formula  system  theory  remark  d(Mo–H) [Å]  d_min(Mo–Mo) [Å]  length of the longest molybdenum–molybdenum bond [Å]  distance from surface Mo to the bonded Si atom of the adsorbate [Å]
bare Mo(110) surface  surface Mo atom (bonded to H and 10 Mo, and to Si of the adsorbate; level with the adsorbate-free surface's top heavy atom; one of 2 alike) beside intact adsorbed SiH2(NHtBu)2, surface coverage 0.65 nm⁻²  r2SCAN+rVV10  at best metastable, as a reacted form is lower  1.83  2.65  3.21  2.49